| formula | space group | case | theory | remark | ⁸⁷Sr quadrupolar coupling constant CQ [MHz] | atomic spin population (Voronoi partitioning) [electrons] |
|---|---|---|---|---|---|---|
| monoclinic ZrO2 | P21/c | Sr on Zr's site next to a vacancy of O, charge +1, spin 1/2, on the O site with 3 Zr at a mean 2.09 Å, about C1 symmetry, nucleus: Sr with 7 O at 2.29 to 3.01 Å, part of the defect, 4.24 Å from the atom with the most spin | DD-PBE0 on HSE06 geometries | this charge is never the stable one | 116 | 0.005 |
| HfO2 | No. 29 | Sr_Hf–Sr_Hf pair, charge -1, spin 1/2, about C1 symmetry, nucleus: Sr with 8 O at 2.33 to 2.96 Å, part of the defect, 2.33 Å from the atom with the most spin | r2SCAN on HSE06 geometries | the electron may be partly the host's own | -84.9 | 0.022 |
| HfZrO4 | Pc | F on O's site next to Sr on Hf's site, polar orthorhombic phase, Hf and Zr in alternate (001) planes, charge 0, spin 1/2, on the O site with 2 Hf and 1 Zr at a mean 2.11 Å, about C1 symmetry, nucleus: Sr with 1 F at 2.25 Å and 7 O at 2.31 to 3.13 Å, part of the defect, 4.67 Å from the atom with the most spin | r2SCAN on HSE06 geometries | this charge is never the stable one; the defect's images may have set the spin's place | -22.8 | 0.007 |